Simulation summary

We ran HSE06+D3(BJ) on Br_I in antimony sulfide iodide (SbSI) (C2/m) (1 in 12) and found that its theoretical largest gap near E_F is 1.981 eV and its theoretical HOMO-LUMO energy gap ΔE_HL is 1.981 eV. Experimentally, undoped SbSI (phase not stated) has a band gap of 2.0 eV (approximate value). When GaMnCuS3 (P1) is calculated with DFT-PBEsol (remark: doubtful: the gap is so narrow that the bands may be crossed or inverted), the theoretical band gap E_g is 0.14 eV. We ran DFT-PBEsol on Sc4SnGeSe2 (P2/m) and found that its volumetric mass density is 5.203 g/cm3, its nearest-neighbor distance averaged over all atoms is 2.735 Å, its average bond length from Ge to its 6 closest atoms is 2.726 Å and its average bond length from Sn to its 6 closest atoms is 2.820 Å. We ran DFT (r2SCAN) on Zn_Co (next to 11 Co and 1 Si) in Co8Si (I4/mmm) (1 in 24) and found that its unit-cell edge length a is 7.488 Å, its cell length c is 3.515 Å, its mean dopant–neighbour distance over the 12 closest atoms is 2.518 Å and its relative change in mean atomic volume is 0.730 %. When ZnTaTiC (R3m) is calculated with DFT-PBEsol, the bulk modulus is 160 GPa. When a (110) slab of AlHf (about 12 Å thick) is calculated with rev-vdW-DF2, the average DOS within approximately ±0.2 eV of the Fermi level is 0.924 states/eV per atom. We ran HISS+SOC on a (0001) slab of lanthanum(III) oxide (La2O3) (R-3c) (7.7 Å film) (remark: doubtful: it includes the strain energy of another functional's geometry) and found that its specific surface energy is 1.09 J/m². When Co2La2Mg3 (C2/m) is calculated with DFT-PBEsol, the average DOS within approximately ±0.2 eV of the Fermi level is 0.845 states/eV per atom, the DOS spin polarization near E_F is -0.14 % and the max. atomic spin moment m_s is 0.448 Bohr magnetons.